DFT results

compound & symmetry & case & theory & result \\
\hline
Cu2InGaTe2Se2 & P1 & - & DFT (PBEsol) & polycrystalline shear modulus in the Voigt-Reuss-Hill approximation 24.46 GPa; E_VRH 64.51 GPa; Hill-averaged Poisson ratio 0.319; polycrystalline longitudinal elastic wave velocity vl 3.934 km s⁻¹; transverse sound velocity vt of the polycrystalline aggregate 2.029 km s⁻¹; Debye temperature ΘD from the average sound velocity 230.3 K \\
PbCd3S4 & Cm & +1% biaxial strain in the (100) plane & r2SCAN meta-GGA & E_strained − E_unstrained 1.203 meV atom⁻¹; mean biaxial stress (tension positive) 0.729 GPa \\
ordered Mg0.5Zn0.5Se & P-4m2 & - & LC-ωPBE & computed bandgap 7.51 eV \\
InVO4 & I41/a & - & HSE06 hybrid DFT & formation enthalpy -2.04 eV/atom \\